Computed values

We ran Boltzmann transport with scattering in proportion to the density of states (r2SCAN's bands fitted to HSE06's, with spin-orbit coupling) on NiPt3P8 (space group R-3) (temperature: 600, bands: hse06, doping: 21) and found that its S (n-type, 10²¹ cm⁻³, 600 K, 1/τ ∝ DOS) is 46 μV K⁻¹ and its p-type Seebeck coefficient S (p = 10²¹ cm⁻³, T = 600 K, τ⁻¹ ∝ DOS) is 27 μV K⁻¹.